First-principles data

crystal; symmetry; theory; remark; formation energy from the elements [eV/atom]
MnV₂Ti; Immm, no. 71; HSE06; doubtful: it includes the strain energy of another functional's geometry; 0.21
ordered In₀.₅Ga₀.₅P; Cm, no. 8; PBEsol; -; -0.28
CoSbTe; P2₁/c, no. 14; MACE-MPA-0 (machine-learned potential); -; -0.24
CuLa₃GeS₇; P6₃, no. 173; PBEsol; -; -1.62
SnInPd₄Ca₂; P3̄m1, no. 164; rMS-RPBEl; doubtful: it includes the strain energy of another functional's geometry; -0.68
Cr₃Mo₂C₂; C2/m, no. 12; r2SCAN; -; 0.02
Fe₄MoTa; P3̄m1, no. 164; PBEsol; doubtful; -0.17
CrMoW₂N₄; P6̄m2, no. 187; HSE06; doubtful: it includes the strain energy of another functional's geometry; -0.08